Simulation summary

Within r2SCAN, Pd2AlCu (Pmmm) (3 + 3 superlattice) is found to have an atomic volume of 13.7 Å3/atom.
Hf4CN2 (#119) was studied in r2SCAN, where its atomic volume equals 13.5 Å3/atom.